| crystal | symmetry | system | theory | remark | highest-frequency Γ mode without LO–TO splitting [cm-1] |
|---|---|---|---|---|---|
| In2Al2P3As | P-4m2 | - | HSE12s | without LO-TO splitting | 430 |
| gamma′-tetracobalt nitride | - | +1.5% equibiaxial strain in (111) | r²SCAN | without LO-TO splitting | 646 |
| Rb2LiIrI6 | P-3m1 | at 4 GPa | PET-OMAD-S (machine-learned potential) | without LO-TO splitting | 307 |
| lithium lead antimonide LiPbSb | P4/nmm, tetragonal | - | GGA-PBEsol | without LO-TO splitting | 293 |